DFT results

[DD-r2SCANH with spin-orbit coupling] Sr3TeS2 (P-3m1, no. 164): smallest vertical gap relative to the band gap E_g, both from DD-r2SCANH = 0.84 eV
[r2SCAN] ZrTiAs2 (P63mc, no. 186): net magnetization = 0.00 μB/atom
[r2SCAN+U+rVV10] Cr3(PO4)2 (C2, no. 5): maximum local magnetic moment = 3.13 Bohr magnetons, saturation magnetisation μ_0M_s = 0.32 T, energy gain of the FM state over the most stable alternative spin configuration = -82 meV per magnetic atom
[r2SCAN+rVV10] Ba2InO3F (P4/nmm): ρ_calc = 6.32 g/cm^3, E_hull (compound itself excluded from the hull) = -24 meV/atom, cohesive energy per atom = 5.24 eV/atom
[r2SCAN] NaLaS4 (C2): net magnetization = 0.00 μB/atom
[r2SCAN+U] CrNbTcO6 (P42nm, no. 102): degree of spin polarisation of a current flowing in the best direction = 0.0 %, maximum altermagnetic spin splitting = 0.00 eV, mean altermagnetic band splitting = 0.000 eV, altermagnetic (AM) stabilisation energy ΔE = min(E_non-AM) − min(E_AM) = -4.5 meV per magnetic atom
[r2SCAN] Pt2RhGe (Fmmm, no. 69): B_0 = 225 GPa
[DD-r2SCANH with spin-orbit coupling] LaBiO2Te (I4mm): smallest vertical gap relative to the band gap E_g, both from DD-r2SCANH = 0.16 eV
[DD-r2SCANH] KPO3 (P212121, no. 19): smallest vertical gap relative to the band gap E_g, both from DD-r2SCANH = 0.03 eV
[r2SCAN+rVV10] SrMn2P2 (P-3m1): net magnetization = 0.00 μB/atom
[r2SCAN] Ta2Os3Be (P63/mmc, no. 194): net magnetization = 0.00 μB/atom
[HSE06] CrS (Cccm, no. 66): calculated smallest valence-to-conduction band separation at the same k-point = 2.63 eV